HfCrAl4 (Pmma, No. 51); HSE12; density of states within about 0.4 eV of the Fermi energy 0.308 states/eV per atom; spin polarization P close to the Fermi level -22.04 %; maximum local spin moment 2.749 Bohr magnetons